Calculations on a vacancy of C next to a vacancy of Si in 4H-SiC (space group P63mc) (4H polytype, charge +1, spin 3/2, on the hexagonal site of C and the hexagonal site of Si, about C3v symmetry, nucleus: C with 4 Si at 1.88 to 1.89 Å, 2.91 Å from the atom with the most spin, mean of 6 alike) with PBEsol on HSE06 geometries (remark: a state with opposed spins is lower; not HSE06's ground state; not a gapped ground state in this method) yield an isotropic ¹³C hyperfine coupling a of 5.80 MHz, an axial ¹³C hyperfine coupling b (A∥ = a + 2b) of 1.79 MHz and a net spin on the atom (in its Voronoi cell) of 0.051 electrons.